Within HSE06, monoclinic Ti3Si2GeN8 (space group Cm, no. 8) (at 10 gigapascals) is found to have a mean electron mass of 0.93 m_e.
Within r²SCAN+D4, tetragonal rubidium magnesium antimonide (RbMg4Sb3) (space group P4/mmm, no. 123) is found to have a mean electron mass of 0.37 m_e.
Within PBEsol+SOC, trigonal uranium bismuth oxide (UBi2O6) (space group P-3m1, no. 164) (+2% biaxial strain parallel to (0001)) is found to have a mean electron mass of 8.11 m_e.
triclinic C18H10Cl2O2S2 (space group P-1, no. 2) (at 0.5 gigapascals) was studied in vdW-DF-cx (remark: doubtful), where its mean electron mass equals 5.80 m_e.
Within TASK, Sr3AsClBr2 (space group P4/mmm) (+1% biaxial strain in the (001) plane, other dimensions held) is found to have a mean electron mass of 0.45 m_e.
Within r²SCAN, Sn3Si2GeN8 (space group Cm) is found to have a mean electron mass of 0.25 m_e.
Within PBEsol+D3, orthorhombic C4H10N2O2 (space group Pnma, no. 62) (+0.8% biaxial strain parallel to (100)) is found to have a mean electron mass of 2.36 m_e.
monoclinic yttrium sulfide (YS2) (space group P2_1/c, no. 14) was studied in r²SCAN, where its mean electron mass equals 0.39 m_e.
Within MS2, a sheet of ZrS2 (on the lattice of SnS2) is found to have a mean electron mass of 0.51 m_e.
C32H22CuN8O4S4 (space group P1) was studied in r²SCAN+D3(BJ), where its mean electron mass equals 2.99 m_e.
Within HSE06, trirutile MgTa2O6 is found to have a mean electron mass of 1.48 m_e.
Within r²SCAN+D3(BJ), triclinic C23H12F3NO6Te4 (space group P-1, no. 2) (remark: doubtful) is found to have a mean electron mass of 4.28 m_e.